The band of the antisymmetric deformation of CH3 bonded to C (2 modes per cell) at the reacting site after the step O-MoCl4* + BEt3 → O-MoEtCl3* + BEt2Cl (earlier: MoCl5 binds at O-H and loses Cl as HCl) on OH-terminated α-cristobalite SiO2(101) with 4.9 single Si-OH groups per nm² (1.6 nm² cell) was studied in rev-vdW-DF2 (remark: not checked against measurements; the product may have lower forms), where its surface-normal component of the infrared intensity per cell equals 0.0 km/mol.
The band of the bend of OH bonded to two Al (the 3rd highest in wavenumber of 3 such; 2 modes per cell) at the reacting site after the step Ru(dmbd)(CO)3 → Ru(dmbd)(CO)2* + CO (dmbd = 2,3-dimethylbutadiene) on OH-terminated α-Al2O3(0001) with 15.3 bridging OH nm⁻² (1.4 nm² cell) was studied in r2SCAN+rVV10 (remark: not checked against measurements; the product may have lower forms; less sure, as it couples to atoms that were held), where its surface-normal component of the infrared intensity per cell equals 27 km/mol.
The band of the O-H stretch of hydrogen-bonded OH bonded to Ga and In (one mode per cell) at the reacting site after the step O-SiH2(NEt2)* + H2O → O-SiH2(OH)* + HNEt2 (earlier: SiH2(NEt2)2 binds at O-H and loses NEt2 as HNEt2) on amorphous InGaZnO4 with 6.9 OH per nm² (1.2 nm² cell) was studied in GGA-PBEsol (remark: not checked against measurements; one small patch, and a learned potential made the glass; the product may have lower forms; rough, from few k-points), where its sum of the two in-plane components of the infrared intensity per cell equals 2700 km/mol.
The band of the twist of NH2 bonded to Hf and Si (mixed with the rock of NH2 bonded to Hf and Si; the lower in wavenumber of 2 such; one mode per cell) at the reacting site after the step N-H* + N-Hf(NH2)3* → (N)2Hf(NH2)2* + NH3 (earlier: HfCl4 binds at N-H and loses Cl as HCl, then NH3 replaces the grafted group's Cl with NH2, releasing HCl (three times)) on β-Si3N4(0001) with 6.0 NH2 and 6.0 NH per nm² (1.5 nm² cell) was studied in GGA-PBEsol (remark: not checked against measurements; the product may have lower forms), where its surface-normal component of the infrared intensity per cell equals 91 km/mol.
The band of the twist of CH2 bonded to C and Ir (mixed with the bend of CH bonded to two C and Pt; one mode per cell) at the reacting site after the step Pt(MeCp)Me3 → C9H15Pt* + H* (Pt(MeCp)Me3 dissociates at a C-H bond of the ring's methyl) on Ir(111) + 1/4 ML O (fcc hollows, 2×2) (1.0 nm² cell) was studied in rev-vdW-DF2 (remark: not checked against measurements; the product may have lower forms), where its surface-normal component of the infrared intensity per cell equals 0.8 km/mol.
Within r2SCAN+rVV10, the band of the symmetric stretch of H bonded to B and Ru (the lower in wavenumber of 2 such; one mode per cell) at the reacting site after the step BH3 → BH2* + H* on clean Ru(0001) (1.0 nm² cell) (remark: not checked against measurements; the product may have lower forms) is found to have a surface-normal component of the infrared intensity per cell of 0.1 km/mol.
The band of the Al-O stretch of OH bonded to Al (2 modes per cell) at the reacting site after the step O-H* + MoO2Cl2 → O-MoO2Cl* + HCl on OH/H-terminated AlN(10-10) (one OH on each surface Al, one H on each surface N) (0.9 nm² cell) was studied in GGA-PBEsol (remark: not checked against measurements; the product may have lower forms; rough, from few k-points), where its sum of the two in-plane components of the infrared intensity per cell equals 160 km/mol.
Within r2SCAN+rVV10, the band of the bend of SiH bonded to three Si (8 modes per cell) at the reacting site before the step Si-H* + RuCp2 → Si-Ru(C5H5)* + CpH on H-terminated Si(100)-(2×1) (one H per dimer atom) (1.2 nm² cell) (remark: not checked against measurements) is found to have a surface-normal component of the infrared intensity per cell of 0.9 km/mol.
Within GGA-PBEsol, the band of the symmetric C-H stretch of CH2 bonded to C and N (the higher in wavenumber of 2 such; 2 modes per cell) at the reacting site after the step Hf(NEtMe)4 → Hf(NEtMe)3* + NEtMe* on pristine Ge(100) in the p(2×2) asymmetric-dimer structure (1.3 nm² cell) (remark: not checked against measurements; another conformer than in r2SCAN+rVV10; the product may have lower forms; rough, from few k-points) is found to have a sum of the two in-plane components of the infrared intensity per cell of 27 km/mol.
Within rev-vdW-DF2, the band of the antisymmetric Si-Cl stretch of Cl bonded to Si (2 modes per cell) at the reacting site after the step O-H* + Si2Cl6 → O-Si(SiCl3)Cl2* + HCl (SiCl3 = trichlorosilyl) on hydroxylated monoclinic HfO2(-111), with 2.3 terminal OH and 2.3 bridging OH per nm² (1.3 nm² cell) (remark: not checked against measurements; the product may have lower forms) is found to have a surface-normal component of the infrared intensity per cell of 39 km/mol.
Within rev-vdW-DF2, the band of the symmetric Mo-C stretch of CH bonded to two C and Mo (one mode per cell) at the reacting site after the step aniline → NHPh* + H* (aniline dissociates at a bond to H) on clean Mo(110) (1.1 nm² cell) (remark: not checked against measurements; the product may have lower forms) is found to have a surface-normal component of the infrared intensity per cell of 0.5 km/mol.
The band of the O-C stretch of CH3 bonded to O (one mode per cell) at the reacting site before the step OMe* → O* + CH3* (earlier: OMe is adsorbed alone) on clean Rh(111) (1.0 nm² cell) was studied in rev-vdW-DF2 (remark: not checked against measurements), where its surface-normal component of the infrared intensity per cell equals 51 km/mol.